Calculated properties

compound; system; theory; remark; length of the breaking Rh-C bond in the transition state [Å]; net Bader charge of the adsorbate at the transition state [e]; ZPVE correction to the forward barrier height [eV]
reaction Rh(EtCp)(chd)* → Rh(chd)* + (EtCp)* on Rh(211) precovered with 11.2 H per nm²; 1.78 nm² cell, chd: 1,3-cyclohexadiene; rev-vdW-DF2; "the saddle has no imaginary mode on a rigid slab; an earlier saddle may be higher"; 2.84; 0.01; -0.07